Simulation summary

Within r2SCAN+rVV10, HgSe (space group P4₂/n) is found to have a formation energy of -0.16 eV per atom. As measured, HgSe (sphalerite, F-43m) has a formation enthalpy of -59.413 kJ/mol (298 K).
Mg₂TaO₃(BO₃) (space group Cmcm) was studied in r2SCAN, where its formation energy equals -2.90 eV per atom.